Computed values

At the r²SCAN level, a (100)-oriented surface of CHf2Si (Pmn21, #31) (6.4 Å slab) shows an E_vac − EF of 4.1 eV.

At the PBE level, a neutral Hf vacancy in HfZrTiN3 (Imm2) (30-atom cell) shows an electronic density of states near the Fermi level (within about 0.4 eV) of 0.292 states/eV per atom.

At the LDA level, a (11-20)-oriented surface of Cl2CsI (R-3m, #166) (6.0 Å slab) shows a calculated VBM–CBM gap of 2.2 eV.

According to PBE, a (11-20)-oriented surface of CaLi4MgSi2 (R3m, #160) (4.5 Å slab) (remark: doubtful: it includes the strain energy of another functional's geometry) has a surface formation energy of 0.7 J m⁻².